Within PBE, cubic KTO ((111) in-plane biaxial strain of +0.8%) is found to have a lowest zone-center optical phonon frequency (negative if imaginary) of -119.9 1/cm.
Within PBE, Sc3BN4 (space group Cmc21) is found to have a lowest zone-center optical phonon frequency (negative if imaginary) of -351.0 1/cm, a mean electronic dielectric constant ε∞ of 8.017 and a directionally averaged long-wavelength refractive index of 2.832.
InGaAl2O6 (space group #8) was studied in PBEsol, where its lowest zone-center optical phonon frequency (negative if imaginary) equals 100.1 1/cm.
Within PBE+D3(BJ), Al2PCl2Br (space group P2/m) (+4.5% shear strain between [001] and [010]) (remark: doubtful: the cell may not be fully relaxed) is found to have a lowest zone-center optical phonon frequency (negative if imaginary) of 16.85 1/cm.
Within PBE, B3PAsSb (space group #156) is found to have a lowest zone-center optical phonon frequency (negative if imaginary) of 104.6 1/cm.
TiHI (space group #194) was studied in PBEsol, where its lowest zone-center optical phonon frequency (negative if imaginary) equals -283.9 1/cm.
Within LDA, hexagonal graphite (carbon) is found to have a lowest zone-center optical phonon frequency (negative if imaginary) of 45.63 1/cm.
Within PET-MAD-S 1.6 (machine-learned potential), Ag2Ga2SeTe3 (space group Fmm2) is found to have a lowest zone-center optical phonon frequency (negative if imaginary) of -55.36 1/cm.
rutile titanium dioxide (space group #136) (uniaxially strained by +1% along [001]) was studied in GFN1-xTB (tight binding), where its lowest zone-center optical phonon frequency (negative if imaginary) equals -189.8 1/cm.
KTlCl2 (space group #164) (fixed KTlBr2 cell) was studied in r²SCAN, where its lowest zone-center optical phonon frequency (negative if imaginary) equals 14.93 1/cm.
Within PBEsol, LaYAl2O6 (space group R32) (+1.2% uniaxial strain along [11-20]) (remark: doubtful: the cells may differ in a second way, such as a distortion that only some of them made, so their differences needn't come from the stated change) is found to have a lowest zone-center optical phonon frequency (negative if imaginary) of -91.72 1/cm and a mean electronic dielectric constant ε∞ of 4.516.
Within PET-OMat-S+D3(BJ) (machine-learned potential), 2H-tungsten diselenide (space group #194) ((0001) in-plane biaxial strain of +3.6%) is found to have a lowest zone-center optical phonon frequency (negative if imaginary) of 20.40 1/cm.
HfSSe (space group #156) ((0001) in-plane biaxial strain of +1.5%) was studied in LDA, where its lowest zone-center optical phonon frequency (negative if imaginary) equals 108.4 1/cm.
Within SevenNet-0 (machine-learned potential), barium digermanate (space group #2) is found to have a lowest zone-center optical phonon frequency (negative if imaginary) of -91.34 1/cm.
Within LDA, Mo2SeTe3 (space group #156) is found to have a lowest zone-center optical phonon frequency (negative if imaginary) of 26.31 1/cm.
CsAgCl2 (space group #63) was studied in PBEsol, where its lowest zone-center optical phonon frequency (negative if imaginary) equals 32.23 1/cm, its mean electronic dielectric constant ε∞ equals 3.495 and its directionally averaged long-wavelength refractive index equals 1.869.
Ga3AlAs2Bi2 (space group Cm) was studied in SevenNet-0 (machine-learned potential), where its lowest zone-center optical phonon frequency (negative if imaginary) equals 39.59 1/cm.
Within MACE-MPA-0 (machine-learned potential), Cu5AgSn2 (space group Pmm2) is found to have a lowest zone-center optical phonon frequency (negative if imaginary) of 76.59 1/cm.
A sheet of Ga2SeS was studied in LDA, where its lowest zone-center optical phonon frequency (negative if imaginary) equals 61.57 1/cm.
IrRu3Si4 (space group Pm) was studied in MACE-MPA-0 (machine-learned potential), where its lowest zone-center optical phonon frequency (negative if imaginary) equals 93.35 1/cm.
PbCdSeTe (space group #160) (at p = 8 GPa) was studied in PBE, where its lowest zone-center optical phonon frequency (negative if imaginary) equals 77.66 1/cm.
Within PBEsol, chalcopyrite CuAlSe2 (space group I-42d) (-1.5% biaxial strain in the (001) plane) is found to have a lowest zone-center optical phonon frequency (negative if imaginary) of 62.13 1/cm.
GePb3C4 (space group #160) was studied in PET-MAD-S 1.6 (machine-learned potential), where its lowest zone-center optical phonon frequency (negative if imaginary) equals 26.04 1/cm.
Within PET-OMat-S+D3(BJ) (machine-learned potential), SnPtS4 (space group #10) is found to have a lowest zone-center optical phonon frequency (negative if imaginary) of 102.2 1/cm.
ThPt3 (space group #221) was studied in PBEsol, where its lowest zone-center optical phonon frequency (negative if imaginary) equals 96.92 1/cm.
Within PET-OMat-S (machine-learned potential), ZrMoN2 (space group #164) is found to have a lowest zone-center optical phonon frequency (negative if imaginary) of 144.6 1/cm.
Within PET-MAD-S 1.6 (machine-learned potential), In2WO6 (space group #136) ((001) in-plane biaxial strain of -1%) is found to have a lowest zone-center optical phonon frequency (negative if imaginary) of 69.76 1/cm.
Within LDA, KLi2PS4 (space group #121) is found to have a lowest zone-center optical phonon frequency (negative if imaginary) of 76.35 1/cm.
Ru2PtCoAl2 (space group #99) was studied in SevenNet-0 (machine-learned potential), where its lowest zone-center optical phonon frequency (negative if imaginary) equals 66.06 1/cm.
Within PET-MAD-S 1.6+D3(BJ) (machine-learned potential), silver bifluoride (space group #166) is found to have a lowest zone-center optical phonon frequency (negative if imaginary) of 109.7 1/cm.
Mn2Pt3Ni3 (space group #99) was studied in MACE-MPA-0 (machine-learned potential), where its lowest zone-center optical phonon frequency (negative if imaginary) equals 93.46 1/cm.
Within PET-OMat-S (machine-learned potential), LaNi2Ge2 (space group #139) (uniaxially strained by +0.5% along [001]) is found to have a lowest zone-center optical phonon frequency (negative if imaginary) of 56.25 1/cm.